Computed values

crystal  symmetry  case  theory  remark  result
cubic PbS(110)/cubic Gd3Ga5O12(110) heterointerface  -  -  r2SCAN+rVV10 with HSE06 band edges  4f levels left out; this method missed its lab check  conduction band offset Ec(PbS) − Ec(Gd3Ga5O12) -1.77 eV
Pt/AlGaSb2(001)  -  -  r2SCAN with HSE06 band edges  this method failed a lab check: a barrier's change between two contacts on one III–V crystal; this method failed a lab check: a barrier's change between two nitrides or other such compounds on Si or Ge  p-type barrier height 0.23 eV
CuGa2AsS2  I-4m2  S vacancy  hybrid DFT (HSE06)  -  acceptor ionization energy (-/0) 0.54 eV; (-/0) thermodynamic transition level below the conduction band edge 0.62 eV; (2-/-) thermodynamic transition level above the valence band edge 1.12 eV; (2-/-) thermodynamic transition level below the conduction band edge 0.04 eV
CdBr2  P63mc  electrons  r2SCAN + SOC  -  maximum PF/τ at 900 K 13 ×10¹⁰ W/(m K² s)
La2Bi2TeSe  P4mm  -  r2SCAN+rVV10  -  Se-site Vzz -5.40 ×10²¹ V/m²; quadrupole asymmetry parameter for selenium 0.00
PdAg6Au2  C2/m  -  DFT (r2SCAN)  -  quadrupole asymmetry parameter for palladium 0.02; Au-site Vzz 3.08 ×10²¹ V/m²; quadrupole asymmetry parameter for gold 0.29
La2Ru3Ir  R-3m  -  DFT (r2SCAN)  -  Ir-site Vzz -25.0 ×10²¹ V/m²; quadrupole asymmetry parameter for iridium 0.00; unsigned quadrupole coupling constant (QCC) of Ir 493 MHz; highest ν_NQR(Ir) 247 MHz
FeAuAl2  P4/mmm  197Au Mössbauer parameters  DFT (r2SCAN)  -  Mössbauer quadrupole splitting of gold -1.16 mm/s; Au-site Vzz -10.9 ×10²¹ V/m²; quadrupole asymmetry parameter for gold 0.00